Calculated properties

YRhPtZn (F-43m) by r²SCAN => DOS(EF) (with SOC) 0.44 per eV per atom, cohesive energy Ec including the spin-orbit interaction 4.74 eV/atom
Ba7PdAu4 (Cm) by r²SCAN => DOS(EF) (with SOC) 0.65 per eV per atom